Simulation summary

- TiGeTe6 in No. 12, (100) surface plane: r2SCAN+rVV10 surface energy per unit area 0.17 J/m^2
- Hf3Se2 in No. 194, (10-12) surface plane: r2SCAN+rVV10 surface energy per unit area 1.85 J/m^2
- Bi3ScS6 in No. 148, (10-10) surface plane: DFT-r2SCAN surface energy per unit area 0.33 J/m^2
- Sc4Ni4Ge7 in No. 139, (310) surface plane, spin-restricted: DFT-r2SCAN surface energy per unit area 1.52 J/m^2
- RaAs8 in No. 2, (100) surface plane: DFT-r2SCAN surface energy per unit area 0.44 J/m^2
- Zr5Al3N in No. 193, (0001) surface plane: DFT-r2SCAN surface energy per unit area 1.90 J/m^2
- Li2SrBi2 in No. 129, (001) surface plane: DFT-r2SCAN surface energy per unit area 0.43 J/m^2
- ZrTiInN in P-3m1, (01-11) surface: DFT-r2SCAN surface energy per unit area 1.54 J/m^2
- La2ZnFeO6 in No. 148, (10-14) surface plane: DFT-r2SCAN surface energy per unit area 0.81 J/m^2
- Zn2WO4 in No. 44, (011) surface plane: DFT-r2SCAN (remark: may be polar) surface energy per unit area 1.36 J/m^2
- K3Tl3Bi2 in No. 63, (111) surface plane: DFT-r2SCAN (remark: perhaps lowered by a distortion) surface energy per unit area 0.18 J/m^2
- Sr2Ta2O7 in C2/m, (010) surface: DFT-r2SCAN surface energy per unit area 0.75 J/m^2
- Ni2PdS4 in No. 74, (121) surface plane: r2SCAN+rVV10 surface energy per unit area 0.98 J/m^2
- CdGeN2 in Pna21, (100) surface: DFT-r2SCAN surface energy per unit area 1.48 J/m^2
- monoclinic Cu2SiS3, (021) surface plane: DFT-r2SCAN (remark: may be polar) surface energy per unit area 0.53 J/m^2
- PbTi3N2 in P63/mmc, (10-12) surface: DFT-r2SCAN surface energy per unit area 1.14 J/m^2
- SrLuCuSe3 in No. 63, (010) surface plane: DFT-r2SCAN surface energy per unit area 0.66 J/m^2
- Ca2FeSbO6 in No. 11, (101) surface plane: DFT-r2SCAN surface energy per unit area 1.15 J/m^2
- Sr2IrO5 in No. 62, (101) surface plane: DFT-r2SCAN surface energy per unit area 0.70 J/m^2
- SrRhBi in No. 62, (100) surface plane: DFT-r2SCAN surface energy per unit area 0.76 J/m^2
- MgP2 in No. 98, (100) surface plane: DFT-r2SCAN (remark: may be polar) surface energy per unit area 0.83 J/m^2
- Ti5Ga3O in No. 193, (10-12) surface plane: DFT-r2SCAN surface energy per unit area 1.88 J/m^2
- Ca2MnSnO6 in No. 14, (001) surface plane: r2SCAN+U surface energy per unit area 1.41 J/m^2
- hexagonal barium aluminate in No. 173, (0001) surface plane: DFT-r2SCAN surface energy per unit area 1.21 J/m^2